Simulation summary

compound  symmetry  method  remark  result
tetragonal LiLaBiH  P4/nmm  r²SCAN  -  calculated minimum vertical gap between the valence and conduction bands 0.54 eV; calculated electronic band gap E_g with SOC included 0.20 eV
monoclinic Tl2AgUS4  P2/m  HSE06  -  calculated minimum vertical gap between the valence and conduction bands 0.89 eV
monoclinic Ca2TmTaO6  P2_1/c  HSE06  4f levels left out  calculated minimum vertical gap between the valence and conduction bands 5.75 eV; calculated electronic band gap E_g with SOC included 5.65 eV; calculated minimum vertical band gap in the presence of SOC 5.65 eV
BaMoOF4  Pbcm  HSE06  -  calculated minimum vertical gap between the valence and conduction bands 1.55 eV